DFT results

intermetallic IrPtNi4Al6 (space group P1), Hg dopant on an Al site (site 4 of 6), 1 out of 18 by PBEsol => substitutional energy 2.13 eV
intermetallic NbPd14Ag (space group P4/mmm), neutral Nb antisite on the Pd site (site 5 of 5), relative to the pure elements, supercell of 32 atoms by BEEF-vdW (remark: doubtful: it includes the strain energy of another functional's geometry) => energy of formation -1.26 eV